Computed values

W on In's site near the interface of amorphous Al2O3 on amorphous In3GaZn2O8, 2.5 Å into the amorphous In3GaZn2O8 from interface 1; HSE06 (remark: one site in one model; shallow levels aren't counted); lowest-formation-energy charge state across the whole amorphous In<sub>3</sub>GaZn<sub>2</sub>O<sub>8</sub> band gap: 3 e
Hf on In's site near the interface of amorphous HfO2 on amorphous In3GaZn2O8, 3.1 Å into the amorphous In3GaZn2O8 from interface 1; r²SCAN (remark: one site in one model; shallow levels aren't counted); lowest-formation-energy charge state across the whole amorphous In<sub>3</sub>GaZn<sub>2</sub>O<sub>8</sub> band gap: 1 e